the reaction SiI2CH3* → SiICH3* + I* on Mo(110); harmonic transition-state theory on optB88-vdW//rev-vdW-DF2 (remark: the same calculation in rev-vdW-DF2 missed its lab check on barriers; the saddle is mainly another motion than the bond's breaking; a reactant or product has no intact minimum; further bonds break past the saddle); log10 of the forward rate coefficient in s⁻¹ at 200 °C 11.8; log10 of the forward rate coefficient in s⁻¹ at 300 °C 11.9; log10 of the forward rate coefficient in s⁻¹ at 400 °C 11.9
H-elimination step cyclo[CCH(O)CH2CH2CCHCH2CH2]* → cyclo[CCH(O)CH2CH2CCHCH2CH]* + H* on an Rh(111) slab; harmonic transition-state theory on RPBE//rev-vdW-DF2; log10 of the forward rate coefficient in s⁻¹ at 200 °C 10.5; log10 of the forward rate coefficient in s⁻¹ at 300 °C 11.0; log10 of the forward rate coefficient in s⁻¹ at 400 °C 11.3; log10 of the reverse reaction rate per site in s⁻¹ at unit coverages and 300 °C 7.1
reaction Ru(C2H5)Cp(CO)2* + O* → Ru(CH3CH)Cp(CO)2* + OH* on Ru(10-15); harmonic transition-state theory on rev-vdW-DF2 (remark: this method missed its lab check on barriers); log10(k_f/s⁻¹) at 200 °C, per site at unit coverages -13.0; log10(k_f/s⁻¹) at 300 °C, per site at unit coverages -8.4; log10(k_f/s⁻¹) at 400 °C, per site at unit coverages -5.1; log10 of the reverse reaction rate per site in s⁻¹ at unit coverages and 300 °C -12.6